rutile SnO2 (space group #136), point defect Mo_Sn, lowest-energy configuration for each charge state by DD-r²SCAN (remark: not checked against measurements) → charge-state +2 relaxation volume, Fermi level pinned to the valence band edge -4.2 Å³, relaxation volume in charge state +2 with the Fermi level at the conduction band minimum 13.0 Å³, dE_f/dε_∥ ((001) biaxial strain, tension positive, charge state +2, E_F = E_VBM) 65 meV/%, linear coefficient of E_f(ε) for uniaxial stress in the [100] direction, ε > 0 in tension, charge state +2, ε_F at the VBM 13 meV/%
4H-SiC (space group P63mc), P on Si's site next to interstitial N, in its lowest form at each charge by DD-r²SCAN (remark: not checked against measurements) → charge-state +1 relaxation volume, Fermi level pinned to the valence band edge 8.6 Å³, relaxation volume in charge state +1 with the Fermi level at the conduction band minimum 9.1 Å³, dE_f/dε_∥ ((001) biaxial strain, tension positive, charge state +1, E_F = E_VBM) -302 meV/%, strain derivative of the defect formation energy for uniaxial stress along [100] (tensile strain positive), charge state +1, E_F at the VBM, minimum over defect orientations -191 meV/%, max. dE_f/dε over orientations (uniaxial stress ∥ [100], tensile ε > 0, q = +1, E_F = E_VBM) -3 meV/%